compound	space group	functional	near-Fermi-level density of states (DOS, window half-width ≈ 0.2 eV) [states/eV per atom]
rhombohedral NiCoSi4	R-3m	AM05	0.177